{"formula": "magnesium copper oxide Mg4CuO5", "sg": "I4/mmm", "xc": "r2SCAN+D3(BJ)", "mean density of states in a window of roughly ±0.4 eV centred on E_F [states/eV per atom]": 0.105, "spin polarization near E_F [%]": -86.41, "maximum site-projected spin moment [μB]": 0.649}